According to r2SCAN, Ba1 Cs2 Nb2 O7 in C2/m has a distance to the next valence band of 0.00 eV.
According to r2SCAN, Na1 O4 V1 Zn1 in I-4 has a distance to the next valence band of 0.15 eV.
According to r²SCAN+rVV10, Hf1 Rb3 Sc3 Se8 in R-3m has a distance to the next valence band of 0.00 eV.
At the r2SCAN level, O2 Sc2 Se1 in P6_3/mmc shows a distance to the next valence band of 0.00 eV.
According to r²SCAN+rVV10, Ho1 K3 Pr2 Se6 in C2/m has a distance to the next valence band of 0.00 eV.
At the r2SCAN level, Br2 O6 Sr1 in Cc shows a distance to the next valence band of 0.00 eV.
According to r2SCAN, LiBa2CuH6 in Fm-3m has a distance to the next valence band of 1.52 eV.
According to r2SCAN, trigonal Na4Ti5O12 has a distance to the next valence band of 0.00 eV.
At the r2SCAN level, Ra2PdH6 in Cmce shows a distance to the next valence band of 0.00 eV.
According to r2SCAN, Al1 Ca1 O6 Sc1 Si1 in C2 has a distance to the next valence band of 0.18 eV.
According to r²SCAN+rVV10, F4 I1 Tl5 in C2/m has a distance to the next valence band of 0.14 eV.
At the r²SCAN+rVV10 level, C15H12BrN3O in P2_1 shows a distance to the next valence band of 0.00 eV.
At the r2SCAN level, F1 N1 Sr2 in Fd-3m shows a distance to the next valence band of 0.00 eV.
According to r²SCAN+rVV10, Se in Cc has a distance to the next valence band of 0.28 eV.
According to r²SCAN+rVV10, C16H11N3O2 in P-1 has a distance to the next valence band of 0.03 eV.
At the r2SCAN level, N2 Si1 in Pa-3 shows a distance to the next valence band of 0.00 eV.
According to r2SCAN, Bi1 O3 Rh1 in C2/m has a distance to the next valence band of 0.41 eV.
At the r²SCAN+rVV10 level, C13H13ClN4O6 in P-1 shows a distance to the next valence band of 0.00 eV.
At the r2SCAN level, As1 Hg2 O7 V1 in Cm shows a distance to the next valence band of 0.62 eV.
According to r²SCAN+rVV10, Lu2PoS2 in Immm has a distance to the next valence band of 0.50 eV.
According to r2SCAN, Al1 Ge1 Re1 in I4mm has a distance to the next valence band of 0.98 eV.
At the r²SCAN+rVV10 level, MgCdSe2 in R3m shows a distance to the next valence band of 0.00 eV.
At the r2SCAN level, La3Al5O12 in Ia-3d shows a distance to the next valence band of 0.14 eV.
According to r²SCAN+rVV10, Au1 Ba1 La1 Se3 in Cmcm has a distance to the next valence band of 0.05 eV.